According to RPBE//rev-vdW-DF2, the reaction CH4* → CH3* + H* on Si-terminated MnP-type RhSi(011) (axes b < a < c) precovered with 8.8 CH3 per nm² (1.58 nm² cell) (remark: the layer rearranges into a lower form than its reference; the layer has a lower arrangement that the search missed; the barrier may be too high, as the path starts above the reactants' lowest state; counts from the reactant's rearranged layer; the top may be too high, as its layer is in a higher form than the reactant's; the search may have missed a lower arrangement of the layer; the barrier may be too low, as DFT didn't follow the whole path) has an Ea from the adsorbed reactant of 2.70 eV. At the r²SCAN+rVV10//rev-vdW-DF2 level, the reaction Al(C2H5)Cl* → AlCl* + C2H5* on Al/Ru-terminated RuAl(110) (remark: the same calculation in rev-vdW-DF2 missed its lab check; an earlier saddle may be higher; the slab's lower magnetic state isn't used) shows an Ea from the adsorbed reactant of 0.20 eV. According to optB88-vdW//rev-vdW-DF2, the surface reaction cyclo[C(O)CCHCHCHCCHCH](a) → CHCHCCHCHCHCCO(a) on the Rh(100) facet (remark: the same calculation in rev-vdW-DF2 missed its lab check) has an Ea from the adsorbed reactant of 0.86 eV. According to rev-vdW-DF2, the reaction SiF* → F* + Si* on Si-terminated tetragonal WSi2(112) precovered with 12.1 O per nm² (surface cell area 1.24 nm²) (remark: this method missed its lab check on clean surfaces' barriers; the surface itself rearranges; the layer rearranges into a higher form than its reference, and a lower one may exist; an adsorbed state may be short-lived; may include a further rebuilding of the surface) has an Ea from the adsorbed reactant of 0.51 eV.